Task: estimate the rev-vdW-DF2 result for CH3CH2CH2 adsorbed on Rh(111).
Answer: d_min(C–Rh), adsorbate C to surface Rh 2.12 Å, d_min(H–Rh), adsorbate H to surface Rh 1.89 Å, C-H bond length of the adsorbed species 1.16 Å and C–C bond length in the adsorbate 1.52 Å